| formula | system | functional | remark | interatomic distance from Ti averaged over its first nearest neighbors (1NN) [Å] | shortest distance from Ti to an atom in its first coordination shell [Å] | max. Ti NN distance [Å] | off-centre displacement of titanium [Å] | magnetic moment per impurity atom [μ_B] | average first-shell distance around the replaced atom in the undoped lattice [Å] |
|---|---|---|---|---|---|---|---|---|---|
| titanium-doped β-Ga2O3 (C2/m) at a doping level of 6.3×10²⁰ cm⁻³ (1.67% of the gallium sites) | dopants neutral and periodically repeated, 6-fold coordinated by O, cell held at the undoped r2SCAN lattice, Wyckoff site symmetry m | r2SCAN | not checked against measurements | 2.042 | 1.955 | 2.132 | 0.02 | 0.89 | 1.998 |